Simulation summary

Compound & System & Method & Remark & Minimum intra-cluster Pd-Pd bond length [Å] & Shortest interatomic distance to P in the surface [Å] & Total Bader charge of the cluster [e] & Total Hirshfeld spin moment of the cluster [μ_B] & E$_{adh}$, frozen free-cluster reference (positive = bound) [eV] \\
\hline
supported Pd_2 cluster on bare InP(110) & lowest energy found, reactions with the surface allowed & r²SCAN+rVV10 & an atom lies within the surface; it reacts with the surface, and a lower structure may well be missing & 3.23 & 2.40 & -0.59 & 0.0 & 7.36 \\